{"formula": "zirconium", "sg": "P6_3/mmc", "case": "B–vacancy complex, vacancies in equilibrium, under 1 bar each of B2H6 and H2, if no compound forms", "xc": "RPBE on rescaled r2SCAN geometries", "remark": "not checked against measurements; a site further from the vacancy may bind it more; beyond the dilute limit, so only a formal value", "log10 of the solubility in B atoms per host atom (800 °C)": -0.6}
{"formula": "wet-etch cleavage of the Hf–O bond of Hf(OH)3–OTi(OH)3 (doped/mixed HfO2 cluster model) by HF(aq) with H3O⁺(aq)", "case": "3 further explicit waters, etchant at 1 mol/L, its parts already together, a path on which the metal first binds the new group", "xc": "ωB97M-V/C-PCM//B3LYP-D4", "remark": "this method missed its lab check; includes the metal's uptake of water; the metal may hold too few waters; forms with a further bridge, which can be much lower, were left out", "Gibbs energy of the product complex relative to the separated reactants (25 °C) [kJ/mol]": -147.4}
{"formula": "diamond-cubic germanium", "sg": "Fd-3m", "case": "substitutional Fe impurity (Fe_Ge), in its lowest form at each charge", "xc": "HSE", "remark": "the spin is unsure", "transition level above the valence band top at a hydrostatic volume change of -1.5% (-1/-2) [eV]": 0.502, "transition level above the valence band top at a hydrostatic volume change of +1.5% (-1/-2) [eV]": 0.466, "transition level above the valence band top at -2% biaxial strain in the (001) plane in the most favourable orientation (-1/-2) [eV]": 0.392, "transition level above the valence band top at +2% biaxial strain in the (001) plane in the most favourable orientation (-1/-2) [eV]": 0.257, "transition level above the valence band top at -1% strain under uniaxial stress along [110] in the most favourable orientation (-1/-2) [eV]": 0.419, "transition level above the valence band top at +1% strain under uniaxial stress along [110] in the most favourable orientation (-1/-2) [eV]": 0.432}
{"formula": "N_O near the SiO2/Al0.25Ga0.75N heterointerface on the polar faces", "case": "2.5 Å into the amorphous SiO2 from interface 2, the N face, (000-1), of Al0.25Ga0.75N against SiO2, at a site bonded to 2 Si", "xc": "TASK", "remark": "one site in one model; the same calculation in HSE06 missed its lab check", "transition level above valence band of Al0.25Ga0.75N (+1/0) [eV]": 0.35, "transition level above valence band of Al0.25Ga0.75N (0/-1) [eV]": 1.74}
{"formula": "bare Pt(111)", "case": "C atom (bonded to O and Mo; one of 3 alike) of intact adsorbed Mo(CO)6, coverage 0.94 per nm²", "xc": "r2SCAN ΔSCF on r2SCAN+rVV10 geometries", "remark": "its lab check passed, but had no case like this; at best metastable, as a reacted form is lower", "core-level C 1s binding energy (from the Fermi level, calibrated to one measured line) [eV]": 285.78}
{"formula": "C_O with added H near the a-Al2O3/a-InGaZnO4 interface", "case": "1.2 Å into the amorphous InGaZnO4 from interface 1", "xc": "HISS", "remark": "one site in one model; one charge is only metastable; the glass itself may hold the carrier; the passivant doesn't stay bonded at the defect; includes a wider rearrangement of the stack; its depth differs with its charge; the same calculation in HSE06 missed its lab check", "transition level above valence band of amorphous InGaZnO4 (+5/+1) [eV]": 3.62, "transition level above valence band of amorphous InGaZnO4 (+1/0) [eV]": 4.42, "transition level above valence band of amorphous InGaZnO4 (+1/-1) [eV]": 3.93}
{"formula": "Be-doped rock-salt SrO (2 Be replacing Sr in 16 formula units)", "case": "one quasi-random cell, stress-free, space group P-1, pseudocubic axes a ≤ b ≤ c", "xc": "PBEsol on r2SCAN+rVV10 geometries", "remark": "not checked against measurements", "mean Born effective charge of O along a [e]": -2.31, "mean Born effective charge of O along b [e]": -2.31, "mean Born effective charge of O along c [e]": -2.31}
{"formula": "bilayer of BiTeBr (Te-Bi-Br from the bottom) on BiTeBr (Br-Bi-Te from the bottom) in AcB AcB stacking", "case": "sites lettered from the bottom, anions in capitals", "xc": "optB86b-vdW", "remark": "not checked against measurements", "calculated band gap [eV]": 1.2}